Simulation summary

We ran mBEEF on URh2Ge2 (100) (space group P4/nmm) (4.1 Å thick layer) (remark: not the ground state; doubtful: it includes the strain energy of another functional's geometry) and found that its surface energy σ is 1.2 J/m^2.

When In2PAs (100) (space group Pca21) (3.6 Å thick layer) is calculated with PBEsol, the surface energy σ is 0.4 J/m^2.

When RbMgSbBr6 (11-20) (space group P312) (10.6 Å thick layer) is calculated with HSE06, the surface energy σ is 0.1 J/m^2.

When CuBiSF2 (100) (space group Cmcm) (7.7 Å thick layer) is calculated with r2SCAN+D3(BJ)+SOC (remark: doubtful: it includes the strain energy of another functional's geometry), the surface energy σ is 0.4 J/m^2.

When GaAl3N2P2 (11-20) (space group P3m1) (5.2 Å thick layer) is calculated with PET-OMAD-S (machine-learned potential), the surface energy σ is 0.8 J/m^2.

We ran r2SCAN on Ta4WCr (110) (space group P4/mmm) (9.0 Å thick layer) and found that its surface energy σ is 2.8 J/m^2.

We ran PBEsol on the (110) surface of SnPtGe (space group F-43m) (4.4 Å film) and found that its surface energy σ is 0.8 J/m^2.

When the (10-10) surface of Sc2InN (space group P63/mmc) (8.4 Å film) is calculated with PET-MAD-S 1.6 (machine-learned potential), the surface energy σ is 1.7 J/m^2.

When CaYPd4Al2 (11-20) (space group P-6m2) (4.3 Å thick layer) is calculated with r2SCAN+D3(BJ), the surface energy σ is 1.5 J/m^2.

When the (010) surface of TaAu5 (space group Amm2) (4.2 Å film) is calculated with r2SCAN, the surface energy σ is 1.3 J/m^2.

When V4W5 (010) (space group C2/m) (8.6 Å thick layer) is calculated with PBEsol, the surface energy σ is 3.3 J/m^2.

We ran PBEsol+D3(BJ) on Sr2As (100) (space group I4/mmm) (7.1 Å thick layer) (remark: doubtful: it includes the strain energy of another functional's geometry) and found that its surface energy σ is 0.8 J/m^2.

We ran MEAM (force field) on Fe4Co (001) (space group Fmmm) (9.9 Å thick layer) and found that its surface energy σ is 2.4 J/m^2.

We ran r2SCAN on the (110) surface of Ti8Ir2Ga (space group C2/m) (12.3 Å film) and found that its surface energy σ is 2.1 J/m^2.

We ran PBEsol on the (110) surface of MgZr2Rh (space group P4mm) (6.8 Å film) and found that its surface energy σ is 1.7 J/m^2.

We ran SCAN+rVV10 on SrPtWO6 (11-20) (space group P312) (7.9 Å thick layer) (remark: doubtful: it includes the strain energy of another functional's geometry) and found that its surface energy σ is 1.4 J/m^2.